Computed values

formula & case & functional & remark & thermodynamic threshold energy at 0 K [eV] \\
\hline
gas-phase ion-pair formation e⁻ + YCl2(SMe) → YCl2⁺ + SMe⁻ + e⁻ & - & ωB97M-V//ωB97X-D3(BJ) & not checked against measurements & 8.53 \\
the gas-phase dissociative electron attachment e⁻ + Rh(NH2)(OAc)2 → Rh(OAc)2⁻ + NH2 & - & ωB97M-V//ωB97X-D3(BJ) & not checked against measurements & 0.04 \\
gas-phase electron-impact dissociative ionization e + NO$_2$ → NO⁺ + O + 2e & - & CCSD(T)//ωB97X-D3(BJ) & not checked against measurements & 12.22 \\
gas-phase dissociative electron attachment e⁻ + Se(NH2)(NEtMe) → Se(NH2) + NEtMe⁻ & - & r2SCAN-D4//ωB97X-D3(BJ) & not checked against measurements & 1.20 \\
gas-phase dissociative ionization e⁻ + MoO2Cl(NEtMe) → MoO2Cl + NEtMe⁺ (rearranged) + 2 e⁻ & - & B2GP-PLYP-D3(BJ)//ωB97X-D3(BJ) & not checked against measurements & 9.07 \\
the gas-phase dissociative electron attachment e⁻ + C(OH) → C⁻ + OH & - & B2GP-PLYP-D3(BJ)//ωB97X-D3(BJ) & not checked against measurements & 4.27 \\
the gas-phase dissociative electron attachment e⁻ + Mg(CF3)Cl → Mg(CF3)⁻ + Cl & - & CCSD(T)//ωB97X-D3(BJ) & not checked against measurements & 3.10 \\
gas-phase dissociative ionization e⁻ + AlCl3(PMe3) → AlCl2(PMe3)⁺ + Cl + 2 e⁻ & - & B2GP-PLYP-D3(BJ)//ωB97X-D3(BJ) & not checked against measurements & 10.86 \\
gas-phase dissociative ionization e⁻ + Zn(allyl)Cl → Zn(allyl) + Cl⁺ + 2 e⁻ & - & ωB97M-V//ωB97X-D3(BJ) & not checked against measurements & 17.56 \\
gas-phase reaction e + TaS → Ta⁺ + S + 2e & - & r2SCAN-D4//ωB97X-D3(BJ) & not checked against measurements; a ground state's spin is unsure; an atom's spin-orbit lowering may be too small & 12.81 \\
the gas-phase dissociative electron attachment e⁻ + CF3SF5 → SF4CF3⁻ + F & parent molecule: trifluoromethylsulfur pentafluoride & r2SCAN-D4//ωB97X-D3(BJ) & not checked against measurements & 0.14 \\
the gas-phase dissociative electron attachment e⁻ + SiOCl → SiCl⁻ + O & - & CCSD(T)//ωB97X-D3(BJ) & not checked against measurements & 4.34 \\
dissociative attachment of a free electron to NbH$_5$ (gas phase, products NbH$_4$⁻ and H) & - & B2GP-PLYP-D3(BJ)//ωB97X-D3(BJ) & not checked against measurements & 0.65 \\
gas-phase ion-pair formation e⁻ + Ni(EtCp)H → Ni(EtCp)⁺ + H⁻ + e⁻ & - & ωB97M-V//ωB97X-D3(BJ) & not checked against measurements; a ground state's spin is unsure & 8.73 \\
Se⁺ + NH$_2$ + 2e⁻ product channel in the electron ionization of gas-phase Se(NH$_2$) & - & PBE0-D3(BJ)//ωB97X-D3(BJ) & not checked against measurements & 12.52 \\
process e⁻ + WO$_2$(NH$_2$) → WO$_2$⁻ + NH$_2$ (DEA, gas phase) & - & ωB97M-V//ωB97X-D3(BJ) & not checked against measurements & 2.49 \\
gas-phase dissociative ionization e⁻ + MoCl(PMe3) → MoCl + PMe3⁺ + 2 e⁻ & - & B2GP-PLYP-D3(BJ)//ωB97X-D3(BJ) & not checked against measurements & 9.47 \\
gas-phase electron-impact dissociative ionization e + GeCl(OH)$_3$ → GeCl(OH)$_2$⁺ + OH + 2e & - & PBE0-D3(BJ)//ωB97X-D3(BJ) & not checked against measurements & 12.19 \\
gas-phase dissociative ionization e⁻ + MoO2Cl(OEt) → MoOCl(OEt) + O⁺ + 2 e⁻ & - & B2GP-PLYP-D3(BJ)//ωB97X-D3(BJ) & not checked against measurements & 20.29 \\
the gas-phase ion-pair formation e⁻ + RhHCl2 → RhCl2⁺ + H⁻ + e⁻ & - & PBE0-D3(BJ)//ωB97X-D3(BJ) & not checked against measurements; a ground state's spin is unsure & 11.68 \\
gas-phase dissociative ionization e⁻ + TeMe(SMe) → Te(SMe)⁺ + CH3 + 2 e⁻ & - & r2SCAN-D4//ωB97X-D3(BJ) & not checked against measurements; a ground state's spin is unsure & 10.01 \\
gas-phase dissociative electron attachment e⁻ + tBuSH → CH3C(CH2)(CH3)SH + H⁻ & parent molecule: tert-butanethiol & ωB97M-V//ωB97X-D3(BJ) & not checked against measurements & 3.51 \\
gas-phase dissociative ionization e⁻ + BCl2(OEt) → BCl2 + OEt⁺ (rearranged) + 2 e⁻ & - & CCSD(T)//ωB97X-D3(BJ) & not checked against measurements & 12.18 \\
gas-phase electron-impact dissociative ionization e + C$_4$H$_2$ → CHCCC⁺ + H + 2e & parent molecule: butadiyne & r2SCAN-D4//ωB97X-D3(BJ) & - & 15.29 \\
electron-impact ion-pair formation from gas-phase WOBr4 giving WBr4⁺ and O⁻ & - & B2GP-PLYP-D3(BJ)//ωB97X-D3(BJ) & not checked against measurements & 12.43 \\
electron-impact fragmentation of MoS$_3$ gas into the cation MoS$_2$⁺ and the atomic anion S⁻ & - & ωB97M-V//ωB97X-D3(BJ) & not checked against measurements; the double hybrid and the other functionals disagree & 9.98 \\
gas-phase dissociative electron attachment e⁻ + Hf(NMe2)2(OH) → Hf(NMe2)2 + OH⁻ & - & B2GP-PLYP-D3(BJ)//ωB97X-D3(BJ) & not checked against measurements & 3.70 \\
reaction GaH(NH$_2$)$_2$(g) + e⁻ → GaH(NH$_2$)(g) + NH$_2$⁺(g) + 2e⁻ & - & CCSD(T)//ωB97X-D3(BJ) & not checked against measurements & 15.06 \\
gas-phase dissociative ionization e⁻ + SeMe(SiH3) → SeMe + SiH3⁺ + 2 e⁻ & - & CCSD(T)//ωB97X-D3(BJ) & not checked against measurements & 11.19 \\
gas-phase dissociative ionization e⁻ + Ni(EtCp)(OH) → Ni(EtCp) + OH⁺ + 2 e⁻ & - & ωB97M-V//ωB97X-D3(BJ) & not checked against measurements & 17.01 \\
reaction Rh(CO)(PH$_3$)(g) + e⁻ → Rh(PH$_3$)(g) + CO⁺(g) + 2e⁻ & - & PBE0-D3(BJ)//ωB97X-D3(BJ) & not checked against measurements & 15.82 \\
the gas-phase dissociative ionization e⁻ + SnClI3 → SnI3⁺ + Cl + 2 e⁻ & - & PBE0-D3(BJ)//ωB97X-D3(BJ) & not checked against measurements & 11.03 \\